First-principles data

Within r2SCAN+rVV10, a neutral In vacancy in InTe2Se in P21/m is found to have a total magnetic moment change ΔM upon vacancy formation of 0.00 μ_B.
Within DFT (r2SCAN), a neutral missing Cu atom in TlCu3Se2 in C2/m, #12 is found to have a total magnetic moment change ΔM upon vacancy formation of 0.00 μ_B.